Calculated properties

r²SCAN predicts that orthorhombic CuAsTe3 in Cmc2_1 has a ΔHf of 0.02 eV per atom.